Computed values

## Ni2AgAl3 (P3m1)
GAM results
electronic density of states near the Fermi level (within about 0.2 eV): 0.444 states/eV per atom

## tungsten ruthenium cobalt silicide WRu3CoSi5 (P4mm, #99), (110) surface plane, 6.2 Å film
HISS results
electronic density of states near the Fermi level (within about 0.2 eV): 0.384 states/eV per atom